- zinc-blende ZnSe (F-43m), Be on the Zn site (BeZn), neutral: PBEsol (partly with r2SCAN force constants) + T-matrix (remark: not checked against measurements; a lower structure may have been missed; this charge state may not be the stable one) frequency of the lowest phonon-scattering resonance, sharp or broad, determined from scattering phase shifts 3.0 THz
- β-carborundum, Re on the C site (ReC), charge +1, 2 unpaired electrons, Re relaxed off the site: r2SCAN + T-matrix (remark: not checked against measurements; the defect's scattering is probably a little low; a charged defect's resonance can depend on the cell's size; leaves out scattering by the defect's spin or reorientation) frequency of the lowest phonon-scattering resonance, sharp or broad, determined from scattering phase shifts 3.4 THz
- wurtzite beryllium monoxide (P6_3mc), B in an interstitial position (B_i), charge +3: PBEsol (partly with r2SCAN force constants) + T-matrix (remark: not checked against measurements; the defect's scattering is probably a little low; a charged defect's resonance can depend on the cell's size) frequency of the lowest phonon-scattering resonance, sharp or broad, determined from scattering phase shifts 5.6 THz
- diamond cubic elemental silicon (Fd-3m), Mg in an interstitial position (Mg_i), charge +2: PBEsol (partly with r2SCAN force constants) + T-matrix (remark: not checked against measurements) frequency of the lowest phonon-scattering resonance, sharp or broad, determined from scattering phase shifts 6.6 THz
- C (Fd-3m), Pd on C's site, charge -1, 3 unpaired electrons: HSE06 (partly with r2SCAN force constants) + T-matrix (remark: not checked against measurements; leaves out scattering by the defect's spin or reorientation; from a small supercell, whose images affect the defect strongly) frequency of the lowest phonon-scattering resonance, sharp or broad, determined from scattering phase shifts 5.6 THz
- periclase (magnesium monoxide), H in an interstitial position (H_i), charge +1: PBEsol (partly with r2SCAN force constants) + T-matrix (remark: not checked against measurements; the defect's scattering is probably a little low; a charged defect's resonance can depend on the cell's size) frequency of the lowest phonon-scattering resonance, sharp or broad, determined from scattering phase shifts 6.1 THz
- cubic aluminium arsenide, vacant As lattice site, charge +3: PBEsol (partly with r2SCAN force constants) + T-matrix (remark: not checked against measurements; the defect's scattering is probably a little low; a charged defect's resonance can depend on the cell's size; a lower structure may have been missed; this charge state may not be the stable one) frequency of the lowest phonon-scattering resonance, sharp or broad, determined from scattering phase shifts 4.4 THz
- zinc-blende indium monoarsenide (F-43m), Mg on the In site (MgIn), charge -1: r2SCAN + T-matrix (remark: not checked against measurements; the defect's scattering is probably a little low; a charged defect's resonance can depend on the cell's size; the change in the bonds probably reaches beyond the atoms calculated; the host's gap nearly or wholly closes in this functional) frequency of the lowest phonon-scattering resonance, sharp or broad, determined from scattering phase shifts 2.4 THz
- wurtzite GaN (P63mc), Li on Ga's site, charge -2: PBEsol (partly with r2SCAN force constants) + T-matrix (remark: not checked against measurements; the defect's scattering is probably a little low; a charged defect's resonance can depend on the cell's size) frequency of the lowest phonon-scattering resonance, sharp or broad, determined from scattering phase shifts 7.5 THz
- cassiterite (tin(IV) oxide), Ga on the Sn site (GaSn), charge -1: r2SCAN + T-matrix (remark: not checked against measurements; the defect's scattering is probably a little low; a charged defect's resonance can depend on the cell's size) frequency of the lowest phonon-scattering resonance, sharp or broad, determined from scattering phase shifts 4.2 THz
- beta-Ga2O3 (C2/m), C on Ga's site, tetrahedral Ga site, charge +1, C relaxed off the site: HSE06 (partly with r2SCAN force constants) + T-matrix (remark: not checked against measurements; the defect's scattering is probably a little low; a charged defect's resonance can depend on the cell's size) frequency of the lowest phonon-scattering resonance, sharp or broad, determined from scattering phase shifts 3.1 THz
- sapphire (aluminum(III) oxide), Sb on the Al site (SbAl), neutral: HSE06 (partly with r2SCAN force constants) + T-matrix (remark: not checked against measurements) frequency of the lowest phonon-scattering resonance, sharp or broad, determined from scattering phase shifts 3.8 THz